Computed values

r2SCAN with HSE06 band edges run on a-ZrO₂ with a Bi₃Hf overlayer (remark: a learned potential made the glass; doubtful) finished: ΦBp = 4.12 eV
r2SCAN+rVV10 with HSE06 band edges run on CaSe(100) contacted by ErAs(100) (remark: this method failed a lab check: a barrier's change between two metals on one substrate; 4f levels left out) finished: ΦBn = 1.05 eV, ΦBp = 1.79 eV
r2SCAN+rVV10 with HSE06 band edges run on bilayer with YOI on top of MoSTe finished: CBO (YOI relative to MoSTe) = 0.824 eV
r2SCAN+rVV10 run on C2/m Al2O3(100) on F-43m CdS(110), fit 2 finished: work of separation = 0.334 J m⁻², minimum interfacial distance = 2.63 Å, potential step due to the interface dipole = -0.247 eV
HSE06 with spin–orbit coupling run on In₀.₆₂₅Ga₀.₃₇₅As/In₀.₆₂₅Al₀.₃₇₅As heterojunction on InP(001) finished: CBO (In₀.₆₂₅Al₀.₃₇₅As relative to In₀.₆₂₅Ga₀.₃₇₅As) = 0.428 eV, VBO (In₀.₆₂₅Ga₀.₃₇₅As relative to In₀.₆₂₅Al₀.₃₇₅As) = 0.185 eV, calculated bandgap of In₀.₆₂₅Ga₀.₃₇₅As = 0.536 eV, calculated bandgap of In₀.₆₂₅Al₀.₃₇₅As = 1.15 eV
r2SCAN+rVV10 run on ZnSe(111)A deposited on rhombohedral InSe(0001) finished: work of separation = 0.358 J m⁻², minimum interfacial distance = 2.93 Å, potential step due to the interface dipole = 0.494 eV
r2SCAN+rVV10 run on Hf₂Te(001) deposited on Al(110), lattice match 3 finished: work of separation = 1.17 J m⁻², minimum interfacial distance = 2.78 Å, work function of Hf₂Te minus that of Al = -0.760 eV
r2SCAN+rVV10 run on Ir₄Si₅(001) deposited on Cu₂CdSiTe₄(103), lattice match 2 (remark: this method failed a lab check: work of separation) finished: work of separation = 1.44 J m⁻²
r2SCAN meta-GGA run on GaN–a-Al₀.₆Si₀.₄O₀.₃₈N₀.₈₈ interface (remark: a learned potential made the glass) finished: density ρ of the insulating film = 2.81 g/cc, high-frequency dielectric constant of the insulator = 3.53
HSE06 with spin–orbit coupling run on Al₀.₇₅Ga₀.₂₅Sb/In₀.₇₅Al₀.₂₅As₀.₈₁₂₅Sb₀.₁₈₇₅ heterojunction on GaSb(001) finished: CBO (In₀.₇₅Al₀.₂₅As₀.₈₁₂₅Sb₀.₁₈₇₅ relative to Al₀.₇₅Ga₀.₂₅Sb) = -1.06 eV, VBO (Al₀.₇₅Ga₀.₂₅Sb relative to In₀.₇₅Al₀.₂₅As₀.₈₁₂₅Sb₀.₁₈₇₅) = 0.215 eV, calculated bandgap of Al₀.₇₅Ga₀.₂₅Sb = 1.35 eV, calculated bandgap of In₀.₇₅Al₀.₂₅As₀.₈₁₂₅Sb₀.₁₈₇₅ = 0.510 eV
r2SCAN+rVV10 with HSE06 band edges run on bilayer with MgAl₂Se₄ on top of MoSi₂N₄ finished: CBO (MgAl₂Se₄ relative to MoSi₂N₄) = 0.346 eV
r2SCAN with HSE06 band edges run on a-ZrO₂ with an AuGa overlayer (remark: a learned potential made the glass; doubtful) finished: ΦBp = 3.84 eV